Computed values

cubic SrTiO3:La (Pm-3m) with La_Sr on 3.7% of Sr sites, 6.2×10²⁰ cm⁻³, without spin-orbit coupling, periodic arrangement of neutral dopant atoms, undoped bulk r2SCAN cell dimensions by TASK on r²SCAN geometries (remark: the same calculation in HSE06 missed its lab check; forms that distort the whole host were lower) → calculated band gap change of the undoped host at the same electron concentration in a jellium background 0.059 eV, conductivity effective mass of the undoped host with an equal electron concentration in jellium 0.746 m_0, unscreened free-carrier plasma energy of the undoped crystal with as many electrons and a uniform neutralising background 1.07 eV
ZnSe (F-43m) with Na on 3.12% of the Zn sites (6.9×10²⁰ cm⁻³), periodic array of neutral dopants, at the undoped r2SCAN lattice, no spin-orbit coupling by TASK on r²SCAN geometries (remark: the same calculation in HSE06 missed its lab check) → calculated change in E_g on adding as many holes to the undoped host in jellium 0.019 eV, increase in the optical gap ΔE_g,opt (undoped host, equal hole density in jellium) 0.291 eV, m*_h,opt of the undoped host at matched carrier density with jellium compensation 0.697 m_0, unscreened plasma frequency ħω_p (undoped host, same hole density, compensating jellium) 1.17 eV
α-Ga2O3 (R-3c) containing 2.6×10²¹ cm⁻³ substitutional Ge on Ga sites (6.25% site fraction), without spin-orbit coupling, periodic arrangement of neutral dopant atoms, undoped bulk r2SCAN cell dimensions by LAK on r²SCAN geometries (remark: the same calculation in HSE06 missed its lab check) → calculated band gap change of the undoped host at the same electron concentration in a jellium background -0.030 eV, conductivity effective mass of the undoped host with an equal electron concentration in jellium 0.532 m_0, unscreened free-carrier plasma energy of the undoped crystal with as many electrons and a uniform neutralising background 2.59 eV
BAs (F-43m) with Be on 1.56% of the B sites (5.7×10²⁰ cm⁻³), periodic array of neutral dopants, at the undoped r2SCAN lattice, no spin-orbit coupling by HSE06 on r²SCAN geometries (remark: this method missed its lab check) → calculated change in E_g on adding as many holes to the undoped host in jellium -0.012 eV, m*_h,opt of the undoped host at matched carrier density with jellium compensation 0.331 m_0, unscreened plasma frequency ħω_p (undoped host, same hole density, compensating jellium) 1.54 eV
crystalline InGaZnO4 (R3m) containing 4.9×10²⁰ cm⁻³ of substitutional Hf on 4% of the In positions, separate Ga and Zn layers, neutral dopants (periodic supercell), pristine r2SCAN lattice, site symmetry 3m, spin-orbit coupling excluded by LAK on r²SCAN geometries (remark: the same calculation in HSE06 missed its lab check; another form is close in energy, and other methods may prefer it) → calculated band gap change of the undoped host at the same electron concentration in a jellium background 0.006 eV, blue shift of the absorption edge of the undoped host at the same electron concentration in jellium 0.773 eV, conductivity effective mass of the undoped host with an equal electron concentration in jellium 0.359 m_0, unscreened free-carrier plasma energy of the undoped crystal with as many electrons and a uniform neutralising background 1.37 eV
Zn2SnO4 (P4122) doped with 1.5×10^21 cm^-3 Sb on Sn sites (12.5% substitution), without spin-orbit coupling, periodic arrangement of neutral dopant atoms, undoped bulk r2SCAN cell dimensions by TASK on r²SCAN geometries (remark: the same calculation in HSE06 missed its lab check) → calculated band gap change of the undoped host at the same electron concentration in a jellium background -0.055 eV, blue shift of the absorption edge of the undoped host at the same electron concentration in jellium 1.244 eV, conductivity effective mass of the undoped host with an equal electron concentration in jellium 0.481 m_0, unscreened free-carrier plasma energy of the undoped crystal with as many electrons and a uniform neutralising background 2.10 eV
Zn2SnO4 (P4122) doped with 3.1×10^21 cm^-3 Sb on Sn sites (25% substitution), without spin-orbit coupling, periodic arrangement of neutral dopant atoms, undoped bulk r2SCAN cell dimensions by TASK on r²SCAN geometries (remark: the same calculation in HSE06 missed its lab check) → calculated band gap change of the undoped host at the same electron concentration in a jellium background -0.104 eV, blue shift of the absorption edge of the undoped host at the same electron concentration in jellium 1.738 eV, conductivity effective mass of the undoped host with an equal electron concentration in jellium 0.605 m_0, unscreened free-carrier plasma energy of the undoped crystal with as many electrons and a uniform neutralising background 2.65 eV
Zn2SnO4 (P4122) doped with 3.1×10^21 cm^-3 Mo on Zn sites (12.5% substitution), ordered array of neutral impurities, 6 nearest-neighbor O, pure host's r2SCAN lattice, spin-orbit coupling neglected by HSE06 on r²SCAN geometries (remark: this method missed its lab check) → calculated band gap change of the undoped host at the same electron concentration in a jellium background -0.291 eV, blue shift of the absorption edge of the undoped host at the same electron concentration in jellium 1.766 eV, conductivity effective mass of the undoped host with an equal electron concentration in jellium 0.539 m_0, unscreened free-carrier plasma energy of the undoped crystal with as many electrons and a uniform neutralising background 2.81 eV
Al_Cd-doped wurtzite CdS (P63mc, 6.25% of Cd sites, 1.2×10²¹ cm⁻³), neutral dopants in a periodic supercell, lattice constants fixed at the undoped r2SCAN+rVV10 values, without SOC by LAK on r²SCAN geometries (remark: the same calculation in HSE06 missed its lab check) → calculated band gap change of the undoped host at the same electron concentration in a jellium background -0.003 eV, blue shift of the absorption edge of the undoped host at the same electron concentration in jellium 1.518 eV, conductivity effective mass of the undoped host with an equal electron concentration in jellium 0.509 m_0, unscreened free-carrier plasma energy of the undoped crystal with as many electrons and a uniform neutralising background 1.84 eV
F-43m AlSb with [Se_Sb] = 1.1×10²¹ cm⁻³ (6.25% of Sb sites), neutral dopants in a periodic supercell, lattice constants fixed at the undoped r2SCAN+rVV10 values, without SOC by TASK on r²SCAN geometries (remark: the same calculation in HSE06 missed its lab check) → calculated band gap change of the undoped host at the same electron concentration in a jellium background -0.072 eV
cubic SrTiO3 (Pm-3m) with Ta on 6.25% of the Ti sites (1.0×10²¹ cm⁻³), periodic array of neutral dopants, at the undoped r2SCAN lattice, no spin-orbit coupling by HSE06 on r²SCAN geometries (remark: this method missed its lab check; forms that distort the whole host were lower) → calculated band gap change of the undoped host at the same electron concentration in a jellium background 0.056 eV, conductivity effective mass of the undoped host with an equal electron concentration in jellium 0.682 m_0, unscreened free-carrier plasma energy of the undoped crystal with as many electrons and a uniform neutralising background 1.46 eV
AlP (F-43m) with Zn on 6.25% of the Al sites (1.5×10²¹ cm⁻³), periodic array of neutral dopants, at the undoped r2SCAN lattice, no spin-orbit coupling by HSE06 on r²SCAN geometries (remark: this method missed its lab check) → calculated change in E_g on adding as many holes to the undoped host in jellium 0.023 eV, m*_h,opt of the undoped host at matched carrier density with jellium compensation 0.637 m_0, unscreened plasma frequency ħω_p (undoped host, same hole density, compensating jellium) 1.81 eV
anatase TiO2 (I41/amd) with H/(H+O) = 0.781% (4.6×10²⁰ cm⁻³), without spin-orbit coupling, periodic arrangement of neutral dopant atoms, undoped bulk r2SCAN cell dimensions by LAK on r²SCAN geometries (remark: the same calculation in HSE06 missed its lab check) → calculated band gap change of the undoped host at the same electron concentration in a jellium background 0.021 eV, conductivity effective mass of the undoped host with an equal electron concentration in jellium 0.802 m_0, unscreened free-carrier plasma energy of the undoped crystal with as many electrons and a uniform neutralising background 0.886 eV
F-43m GaP with [Si_Ga] = 1.5×10²¹ cm⁻³ (6.25% of Ga sites), without spin-orbit coupling, periodic arrangement of neutral dopant atoms, undoped bulk r2SCAN cell dimensions by HSE06 on r²SCAN geometries (remark: this method missed its lab check) → calculated band gap change of the undoped host at the same electron concentration in a jellium background -0.061 eV
crystalline InGaZnO4 (R3m) containing 7.7×10²⁰ cm⁻³ of substitutional I on 1.56% of the O positions, Ga and Zn in separate layers, periodic neutral dopants, site beside 1 Ga and 3 Zn, undoped r2SCAN lattice, no SOC by LAK on r²SCAN geometries (remark: the same calculation in HSE06 missed its lab check) → calculated band gap change of the undoped host at the same electron concentration in a jellium background 0.010 eV, blue shift of the absorption edge of the undoped host at the same electron concentration in jellium 0.990 eV, conductivity effective mass of the undoped host with an equal electron concentration in jellium 0.393 m_0, unscreened free-carrier plasma energy of the undoped crystal with as many electrons and a uniform neutralising background 1.64 eV
F-43m BP with [C_P] = 1.3×10²¹ cm⁻³ (3.12% of P sites), without spin-orbit coupling, periodic arrangement of neutral dopant atoms, undoped bulk r2SCAN cell dimensions by LAK on r²SCAN geometries (remark: the same calculation in HSE06 missed its lab check) → calculated change in E_g on adding as many holes to the undoped host in jellium 0.021 eV, m*_h,opt of the undoped host at matched carrier density with jellium compensation 0.420 m_0, unscreened plasma frequency ħω_p (undoped host, same hole density, compensating jellium) 2.10 eV